First-principles data

crystal, case, method, remark, result
Mo((CH3)3CN)(N(CH3)2)2 adsorbed on Si-terminated Mo5Si3(110), -, rev-vdW-DF2, -, "d_min(Mo–Si), adsorbate Mo to surface Si 2.45 angstrom; nearest-neighbor distance from adsorbate Mo to surface Mo 2.92 angstrom; d_min(N–Mo), adsorbate N to surface Mo 2.12 angstrom; d_min(N–Si), adsorbate N to surface Si 1.86 angstrom; maximum C-C bond length within the adsorbate 1.54 angstrom; longest Mo-N bond length in the adsorbate 2.45 angstrom"
"MoCl4/CH3-covered tetragonal MoSi2(112) (Si-terminated, 6.5 CH3/nm²)", A = 1.24 nm², rev-vdW-DF2, "the surface itself rearranges; the layer rearranges into a higher form than its reference, and a lower one may exist; the layer has a lower arrangement that the search missed; may include a further rebuilding of the surface", "d_min(Mo–Si), adsorbate Mo to surface Si 2.46 angstrom; nearest-neighbor distance from adsorbate Mo to surface Mo 2.65 angstrom; d_min(Cl–Si), adsorbate Cl to surface Si 2.23 angstrom; longest Mo-Cl bond length in the adsorbate 2.57 angstrom"
MoOBr2 adsorbed on the Si-terminated Mo3Si(110) surface pre-covered by 11.8 O nm⁻², A = 1.35 nm², rev-vdW-DF2, "the surface itself rearranges; the layer rearranges into a higher form than its reference, and a lower one may exist; the layer has a lower arrangement that the search missed", "d_min(Mo–Si), adsorbate Mo to surface Si 2.33 angstrom; nearest-neighbor distance from adsorbate Mo to surface Mo 2.92 angstrom; d_min(Br–Si), adsorbate Br to surface Si 2.46 angstrom; d_min(O–Si), adsorbate O to surface Si 1.70 angstrom; d_min(O–Mo), adsorbate O to surface Mo 2.49 angstrom; longest Mo-Br bond length in the adsorbate 2.62 angstrom"